Calculated properties

compound, system, functional, remark, C 1s core-level binding energy relative to E_F (calibrated against one experimental peak) [eV]
uncovered (0001) face of ruthenium, "C atom (bonded to H and 2 C, and to Ru of the surface; one of 2 alike) of intact adsorbed pyridine, coverage 0.99 per nm²", PBEsol ΔSCF on r2SCAN+rVV10 geometries, "its lab check passed, but had no case like this", 284.32